First-principles data

DFT (LDA) run on monoclinic Ta3VS10 (Pm, #6) finished: average electron effective mass = 1.60 m₀
DFT-PBE run on PbGeO4 (I41md), on the lattice of PbSiO4 (remark: doubtful: the gap is so narrow that the bands may be inverted) finished: average electron effective mass = 0.14 m₀
DFT-PBEsol run on spinel tin nitride (Fd-3m, #227), at 12 GPa finished: average electron effective mass = 0.14 m₀
DFT-PBE run on tetragonal PbHgS2 (I4/mcm, #140) (remark: doubtful: the gap is so narrow that the bands may be inverted) finished: average electron effective mass = 0.28 m₀
optB88-vdW run on rhombohedral InBN2 (R3m, #160), at 10 GPa finished: average electron effective mass = 0.19 m₀
DFT-PBEsol run on Li8HfO6 (R-3), on the lattice of Li8CeO6 finished: average electron effective mass = 0.60 m₀
DFT-PBE run on monoclinic LaScAl2O6 (P2_1/c, #14) (remark: doubtful) finished: average electron effective mass = 1.79 m₀
DFT-PBEsol run on hexagonal magnesium sulfide (MgS) (P6_3mc, #186) finished: average electron effective mass = 0.25 m₀
DFT-PBE run on monoclinic Rb4Pd3Ni3S8 (C2, #5), +2% biaxial strain in the (001) plane, other dimensions held (remark: doubtful) finished: average electron effective mass = 1.09 m₀
PBE+D3(BJ)+U run on Sn2ZnO3 (Cmm2) finished: average electron effective mass = 0.49 m₀
DFT-PBE run on tetragonal aluminium vanadate (AlVO4) (I-4m2, #119), +1% biaxial strain in the (100) plane, other dimensions held (remark: doubtful) finished: average electron effective mass = 0.45 m₀
PW91 run on rhombohedral K4BiPCl12 (R-3m, #166) finished: average electron effective mass = 1.34 m₀